Task: estimate the DFT (LDA) result for Ag3Li (Fmmm).
Answer: density of states within about 0.4 eV of the Fermi level 0.280 states/eV per atom

Task: estimate the DFT (LDA) result for antimony substituting for tellurium in ordered MoS0.5SeTe0.5 (P3m1) (under +1.6% of biaxial strain in the (0001) plane, 1 in 4).
Answer: calculated gap between filled and empty levels 0.000 eV

Q: What does DFT (PBE) give for the (11-20) surface of HfLiGa (P-6m2) (11.0 Å film)?
A: The work function is 3.94 eV.

Task: estimate the DFT (LDA) result for a sheet of MoSeTe (R3m) (1 layer) (remark: doubtful).
Answer: ionization potential 5.57 eV